Compound; Case; Theory; Remark; Result
clean (101̄0) facet of GaN; "etch step *GaBr + HBr(g) → *GaBr-Br + H (on 1 N), where Br is shared with Ga (HBr splitting its H-Br bond; once the site has reacted with 1 HBr), 0.99 nm² surface cell"; r²SCAN+rVV10; -; change in zero-point energy upon adsorption, before reaction 0.01 eV
H/Ge(110) at a coverage of one H on every top-layer Ge atom; "etch step (*Ge)(*GeH)GeF2 + H2O(g) → (*GeH)GeF2(OH) + *GeH (H2O breaking the Ge-Ge back bond; once the site has reacted with 1 HF), 1.36 nm² surface cell"; r²SCAN+rVV10; -; "change in zero-point energy upon adsorption, before reaction 0.06 eV; ΔZPE_rxn (separated reactants → product) -0.01 eV"
clean TaC(100) slab; etch step NF3(g) → F (on 1 Ta) + NF2 (on 1 Ta) (NF3 breaking its N-F bond), 1.29 nm² surface cell; r²SCAN+rVV10; -; "ZPVE correction to the adsorption energy before reaction 0.02 eV; ΔE_ZPE for the reaction, from isolated reactants to product 0.00 eV"
clean rutile-type SnO₂(110); etch step Br2(g) → Br (on 1 O) + Br (on 1 Sn) (Br2 breaking its Br-Br bond), 1.29 nm² surface cell; r²SCAN+rVV10; sensitive to the slab's thickness; "change in zero-point energy upon adsorption, before reaction 0.02 eV; ΔZPE_rxn (separated reactants → product) 0.02 eV"
dimerized Si(100)-(2×1) with one terminal Si-Br bond per dimer atom; "etch step (*Si)2SiBr2 + H2O(g) → (*Si)SiBr2(OH) + *SiH (H2O breaking the Si-Si back bond; once the site has reacted with 1 Br2), 1.18 nm² surface cell"; r²SCAN+rVV10; "includes the strain of a crowded layer; one ligand starts as a bridge to another atom"; change in zero-point energy upon adsorption, before reaction 0.05 eV
α-cristobalite SiO₂(101) surface with a single-silanol density of 4.9 nm⁻²; "reaction O-Ta(NMe2)4* + NH3 → O-Ta(NH2)(NMe2)3* + HNMe2 (co-reactant's ligand exchange; following O-H* + Ta(NMe2)5 → O-Ta(NMe2)4* + HNMe2; the grafted Ta is bonded to one O of the surface), 1.63 nm² surface cell"; r²SCAN+rVV10; -; "change in zero-point energy on adsorption, before reaction 0.12 eV; zero-point vibrational energy (ZPVE) correction to the reaction energy between separated reactants and separated products 0.13 eV"
clean MgO(100) slab; ligand transfer O* + WOF4 → O-WOF3* + F*, which hands F to a top Mg atom (originally bonded to 5 O), 1.41 nm² surface cell; r²SCAN+rVV10; -; "ZPVE correction to the adsorption energy before reaction 0.03 eV; ΔE_ZPE for the reaction, from isolated reactants to product 0.02 eV"
diamond(111), with one H on each top C atom; etch step (*C)3CH + I(g) → (*C)3C• + HI(g) (I• taking H), 0.88 nm² cell; r²SCAN+rVV10; "the gas has taken charge in one state, which semilocal DFT tends to put too low; without the halogen atom's spin-orbit coupling"; ZPVE correction to the adsorption energy before reaction -0.01 eV
InAs (111)B (clean, 2x2 reconstruction); reaction H2(g) → H* + H* (dissociative adsorption) at two atoms of one trimer (bare As and bare As), 1.92 nm² surface cell; r²SCAN+rVV10; -; "change in zero-point energy on adsorption, before reaction 0.03 eV; change in zero-point energy from the separated reactants to the product 0.13 eV"
fluorinated anatase TiO₂ (001) with terminal F at 4.7 atoms per nm²; etch step *TiF + HF(g) → *TiF-F + H (on 1 O) (HF splitting its H-F bond), 1.28 nm² surface cell; r²SCAN+rVV10; -; "ZPVE correction to the adsorption energy before reaction 0.06 eV; ΔE_ZPE for the reaction, from isolated reactants to product 0.07 eV"
hydroxylated wurtzite ZnO(10-10), with 3.0 terminal OH, 3.0 bridging OH and 3.0 H2O per nm²; reaction O-H* + SiH2(NEt2)2 → O-SiH2(NEt2)* + HNEt2 (first ligand exchange), 1.34 nm² cell; r²SCAN+rVV10; -; "change in zero-point energy on adsorption, before reaction 0.02 eV; zero-point vibrational energy (ZPVE) correction to the reaction energy between separated reactants and separated products 0.00 eV"
monolayer MoS₂ with one in 16 top-layer S atoms missing; etch step CF3I(g) → I and CF3, at the surface (CF3I breaking its C-I bond), 1.40 nm² surface cell; r²SCAN+rVV10; -; "change in zero-point energy upon adsorption, before reaction 0.01 eV; ΔZPE_rxn (separated reactants → product) -0.01 eV"
ZnF₂ (110) surface; ligand transfer F* + Sn(acac)2 → acac* + SnF(acac), which hands acac to a top Zn atom (originally bonded to 5 F), 1.65 nm² surface cell; r²SCAN+rVV10; -; "ZPVE correction to the adsorption energy before reaction -0.01 eV; zero-point vibrational energy correction to the overall reaction energy, separated reactants to separated products -0.01 eV"
(0001) surface of β-Si₃N₄ covered by 6.0 NH₂ and 6.0 NH per nm²; "reaction Hf-N-H* + TiCl4 → Hf-N-TiCl3* + HCl (next cycle's ligand exchange; following N-H* + HfCl4 → N-HfCl3* + HCl and then N-HfCl3* + NH3 → N-HfCl2(NH2)* + HCl and then N-HfCl2(NH2)* + NH3 → N-HfCl(NH2)2* + HCl and then N-HfCl(NH2)2* + NH3 → N-Hf(NH2)3* + HCl; the grafted Hf is bonded to one N and two NH2 of the surface), 1.50 nm² surface cell"; r²SCAN+rVV10; -; "change in zero-point energy on adsorption, before reaction 0.06 eV; zero-point vibrational energy (ZPVE) correction to the reaction energy between separated reactants and separated products -0.16 eV"
bare α-Al2O3(1-102); "etch step *Al + *OH + HCl(g) → *Al-Cl + H2O(g) (HCl turning OH into H2O; once the site has reacted with 1 HCl), 1.22 nm² cell"; r²SCAN+rVV10; -; "change in zero-point energy upon adsorption, before reaction 0.06 eV; zero-point contribution to ΔE_rxn from separated reactants to separated products 0.01 eV"
a-Si₂N₂O with coverages of 1.7 nm⁻² for NH₂, 3.4 nm⁻² for OH and 3.4 nm⁻² for NH; "etch step (*O)SiF3 + H2O(g) → *OH + SiF3(OH)(g) (H2O breaking the last Si-O back bond; once the site has reacted with 2 HF; the site also has a dative bond to *NH2), at the Si that loses its 1.77 Å bond, starting from F at 1.64, 1.64, 1.67 Å, N at 1.74 Å and O at 1.77 Å, 1.18 nm² surface cell"; r²SCAN+rVV10; "one patch of a glass that a learned potential made; one site of one small amorphous model; the reference surface relaxed to a lower form; the surface is metastable, as it has a lower form"; change in zero-point energy upon adsorption, before reaction 0.09 eV
unpassivated TiN(100) surface; reaction Ti(OiPr)4 → Ti(OiPr)3* + OiPr* (dissociative adsorption), 1.16 nm² surface cell; r²SCAN+rVV10; -; change in zero-point energy on adsorption, before reaction 0.01 eV